{"formula": "ZnMoN2", "sg": "P63mc", "case": "(11-20) surface plane, 7.2 Å thin film", "xc": "DFT (PBEsol)", "surface energy [J/m2]": 2.7}